Calculated properties

γ-Nb₄N₃ in I4/mmm, no. 139 by r2SCAN+rVV10//rev-vdW-DF2 (remark: not checked against measurements) -> harmonic formation free energy at 200 °C relative to solid Nb and gaseous N₂ at 1 bar -1.003 eV per atom, harmonic formation free energy at 300 °C relative to solid Nb and gaseous N₂ at 1 bar -0.961 eV per atom, harmonic formation free energy at 400 °C relative to solid Nb and gaseous N₂ at 1 bar -0.921 eV per atom
tetragonal WSi₂ by r2SCAN+rVV10//rev-vdW-DF2 (remark: not checked against measurements) -> Gibbs formation energy at 200 °C, harmonic phonons -0.323 eV per atom, Gibbs formation energy at 300 °C, harmonic phonons -0.321 eV per atom, Gibbs formation energy at 400 °C, harmonic phonons -0.320 eV per atom
D023 HfAl₃ in I4/mmm, no. 139 by rev-vdW-DF2 (remark: not checked against measurements) -> Gibbs formation energy at 200 °C, harmonic phonons -0.376 eV per atom, Gibbs formation energy at 300 °C, harmonic phonons -0.370 eV per atom, Gibbs formation energy at 400 °C, harmonic phonons -0.364 eV per atom
C40 TaSi₂ by optB88-vdW//rev-vdW-DF2 (remark: not checked against measurements) -> Gibbs formation energy at 200 °C, harmonic phonons -0.319 eV per atom, Gibbs formation energy at 300 °C, harmonic phonons -0.316 eV per atom, Gibbs formation energy at 400 °C, harmonic phonons -0.313 eV per atom